Formula	Symmetry	Case	Method	Remark	Result
CaPdPb	Pnma	r2SCAN structure, axes b < a < c	PBEsol + Boltzmann transport with a constant mean free path	the same calculation in r2SCAN missed its lab check	weak-field ordinary Hall coefficient at 295 K with the magnetic field along the a axis 0.208 ×10⁻¹⁰ m³/C; ordinary low-field Hall coefficient R_H for B ∥ b at 295 K (negative for electrons) -2.43 ×10⁻¹⁰ m³/C; R_H (ordinary, B → 0, B ∥ c, T = 295 K, negative if electron-like) -3.24 ×10⁻¹⁰ m³/C; orientationally averaged weak-field ordinary Hall coefficient at 295 K -1.82 ×10⁻¹⁰ m³/C
C_Si near the 4H-SiC(1-100)/SiO2 interface	-	1.1 Å into the 4H-SiC from interface 1, at a site bonded to 3 C + 1 O	DFT-r2SCAN	one site in one model; the same calculation in HSE06 missed its lab check	U_eff (q = 0) 3.38 eV; U_eff (q = -1) -0.01 eV
gaseous Hf(NEtMe)	-	name: (ethylmethylamido)hafnium	ωB97X-D3(BJ)	-	d(Hf–N) 1.987 Å
vacant O site with 2 N occupying 2 adjacent O sites, near the amorphous HfO2/amorphous In2O3 interface	-	0.6 Å deep in a-In2O3, measured from interface 1	DFT-HSE06	one site in one model; this method missed its lab check	A_iso(14N) of the atom with the highest spin population, q = +1 31.3 MHz
α-quartz SiO2	No. 154	N at the O position, energetically preferred configuration in each charge state	DD-r2SCAN	not checked against measurements	defect relaxation volume for q = 0 3.1 Å3
substrate-free ZrO2 film with a thickness of 5 cation layers, cut parallel to the (011) plane of the polar Pca21 crystal	-	bare slab, polar direction along c	HSE06 on r2SCAN+rVV10 geometries	not checked against measurements; it may have no barrier to the lower form; only metastable; the k-mesh can miss a band edge	ionization energy (IE) of the surface toward which the polarization points 5.45 eV; ionization potential of the negatively polarized surface 6.88 eV; electron affinity χ of the positively poled surface 1.53 eV; EA (negative polar face) 2.97 eV; computed E_gap (counting any surface states) 3.92 eV
a shorted capacitor of wurtzite Al0.67Sc0.33N (0001) between Nb(110) electrodes	-	8 cation planes thick, ordered alloy with zigzag chains of the rarer cation, bcc Nb strained to fit the film, abrupt single-domain model	RPBE on r2SCAN+rVV10 geometries	the same calculation in HSE06 missed its lab check; the electrode is strained by up to 5.1%	Schottky barrier for electrons Φ_Bn (P away from the contact) 0.67 eV; electron injection barrier at the electrode to which the polarization points 0.76 eV; hole SBH at the interface on the tail side of the polarization vector 2.30 eV; E_F − E_V at the interface that the polarisation points towards 2.21 eV
rock salt GaN with Sc on 41.7% of the cation sites	-	stress-free, one quasi-random Ga28Sc20N48 cell	r2SCAN+rVV10	-	mean q_B(Ga) 1.69 e; mean q_B(Sc) 1.92 e; mean q_B(N) -1.78 e
the second transition state in the aqueous cleavage of the Si-N bond of SiH(NH2)2-NHSiH3 (a cluster model of hydrogen-rich nitride or polysilazane) by H3PO4	-	3 further explicit waters, etchant at 1 mol/L, associative path; at this point: 2 H transfers	ωB97M-V/SMD//B3LYP-D4	-	Wiberg bond index of the Si–N bond to the leaving group 0.79; charge of the central Si in Knizia's intrinsic atomic orbital scheme 1.51 e; q_IAO(leaving N) -1.17 e
amorphous Si2N2O surface terminated with 1.7 NH2, 3.4 OH and 3.4 NH groups per nm²	-	band of the Si-O stretch of OH bonded to Si (the lower in wavenumber of 2 such; 2 modes per cell), in-plane cell area of 1.2 nm²	r2SCAN+rVV10	such values missed their lab check in r2SCAN+rVV10; one small patch, and a learned potential made the glass	harmonic vibrational frequency (intensity-weighted average) 886 cm^-1
β-ZrF4(100) surface	-	reaction Zr* + 4 F* + 3 Zn(C2H5)2(g) → Zr vacancy + ZrF(C2H5)3(g) + 3 ZnF(C2H5)(g) at a top Zr atom (originally bonded to 6 F), surface area of 1.54 nm² per cell	r2SCAN+rVV10	this method missed its lab check on which materials etch	overall energy of reaction per atom etched 7.09 eV
monoclinic HfO2	P21/c	Au on Hf's site, charge +2, spin 1/2, about C1 symmetry, nucleus: O with 1 Au at 2.07 Å and 3 Hf at 2.23 to 2.54 Å, 2.55 Å from the atom with the most spin	DD-PBE0 on HSE06 geometries	-	¹⁷O isotropic hyperfine coupling constant -11.2 MHz; anisotropic ¹⁷O hyperfine coupling constant b (A∥ = a + 2b) -9.76 MHz; C_Q(¹⁷O) -8.08 MHz; Voronoi atomic spin population ρ 0.057 electrons
adsorbate-free W (110) facet	-	N atom (in C8H23N4Zr; bonded to 2 C and Zr, and to 2 W of the surface) of reacted Zr(NMe2)4 (split into C8H23N4Zr (on W) and H (on W)), adsorbed at a surface density of 0.88 × 10¹⁴ per cm²	r2SCAN+rVV10	other products may be lower	shortest N–C bond length 1.47 Å; d_max(N–C) 1.49 Å; bonded N–Zr distance 2.50 Å; shortest N–W bond length to the surface 2.24 Å; maximum bond length r_max(N–W_surf) 2.31 Å; height above the topmost non-hydrogen atom of the adsorbate-free surface 1.9 Å
F on O's site in amorphous InGaZnO4 of low density (4.75 g/cm³)	-	at an O site originally bonded to Ga at 1.82 Å, In at 2.15 Å, In at 2.16 Å, Fermi level at the conduction band minimum, against ½F2 and ½O2	DFT-r2SCAN	a learned potential made the glass; not checked against measurements; one site in one model	E_f (q = +1) -0.66 eV
aqueous cleavage of the Ge-Si bond of Ge(OSiH3)2(SiH3)-SiH3 (a cluster model of SiGe under its native oxide) by F⁻	-	explicit solvation by 3 further H2O, 1 mol dm⁻³ etchant, by an associative mechanism	ωB97M-V/SMD//B3LYP-D4	this method missed its lab check; the change with temperature is unreliable; B3LYP-D4 and ωB97M-V disagree, so the saddle may be misplaced; ωB97M-V's barriers for Ge and SiGe are far above those from measured etch rates	Gibbs free energy barrier at 80 °C (largest rise from the reactants or any preceding minimum) 140.6 kJ/mol; decadic logarithm of the Eyring–Polanyi rate per bond in s⁻¹ at 80 °C with etchant at 1 mol dm⁻³ -7.9
an isolated pair of neutral Se and La atoms	-	lowest electronic state found	scalar-relativistic r2SCAN	-	relative energy E_rel of the second-lowest vs. the lowest electronic configuration found at 0.9 Å 0.84 eV; relative energy E_rel of the second-lowest vs. the lowest electronic configuration found at 1 Å 0.42 eV; relative energy E_rel of the second-lowest vs. the lowest electronic configuration found at 1.1 Å 0.04 eV; relative energy E_rel of the second-lowest vs. the lowest electronic configuration found at 1.2 Å 0.48 eV; relative energy E_rel of the second-lowest vs. the lowest electronic configuration found at 1.3 Å 0.94 eV; relative energy E_rel of the second-lowest vs. the lowest electronic configuration found at 1.4 Å 0.19 eV